DFT results

## Nb1 Pt1 S1 Se3 in P3m1, constrained to the VPtSSe3 lattice
PBE+D3(BJ) results
density of states within about 0.2 eV of the Fermi energy: 0.529 states/eV per atom

## Hf1 S4 Sn1 in C2/m
rev-vdW-DF2 results
remark: doubtful
density of states within about 0.2 eV of the Fermi energy: 0.117 states/eV per atom